At the DFT-PBEsol level, the point defect Mo_Si in 4H-SiC (4H phase, k site of the Si sublattice, +1 charge state, spin moment 1 μB) (remark: rough, as its electronic state depends on the k-points) shows a nearest-neighbor Mo–C distance of 1.97 Å, a molybdenum–carbon separation for the 2nd to 3rd closest neighbouring carbon atoms of 1.98 Å and a Mo–C distance (4th nearest C atom) of 2.00 Å.